Crystal & Symmetry & Functional & N(E) within ~0.4 eV of E$_F$ [states/eV per atom] \\
\hline
NbF4 & I4/mmm & HSE06+D3(BJ) & 0.223 \\